Simulation summary

Compound  Symmetry  Case  Functional  Remark  Total magnetic moment per atom [μB/atom]  measured
VTi2NbO8  #35  on the lattice of VHf2NbO8  SCAN  -  0.17  -
zircon gadolinium orthovanadate  -  -  HSE06  -  1.17  -
Rh3NiGa2  #164  -3% uniaxial strain along [1-100]  PBEsol  -  0.16  -
Hf2MnCo3  R-3m  -1.5% biaxial strain in the (0001) plane  PBEsol+SOC  -  0.37  -
CoNi  #12  -  PBEsol  -  1.17  Co0.5Ni0.5 (alloy, Fm-3m): saturation moment per atom 1.14 μB
Pb2MnWO6  C2/m  -  PBEsol  -  0.50  -
PtMn7  #187  on the lattice of PtNi7  r²SCAN  doubtful  0.25  -
Co3PtNi2  #10  +2.25% uniaxial strain along [010], other dimensions held  HSE06  -  1.37  -
Co5Cu  #187  -  GAM  -  1.42  -
MnIrCoAl  P4/nmm  +2.4% uniaxial strain along [001]  r2SCAN+SOC  -  1.12  -
ZrMnNi6  P4/mmm  -  PBEsol+SOC  -  0.54  -
CoCu3  #63  spins up-up-down-down  HISS  -  0.00  -
LaNi4Co  #65  -  BLYP  -  0.42  -
Re2VS4Te2  #156  -  optB88-vdW  -  0.10  -
VTiNbS6  #146  -  TASK  -  0.22  -
lanthanum vanadium trioxide  #74  -  HSE12  -  0.00  -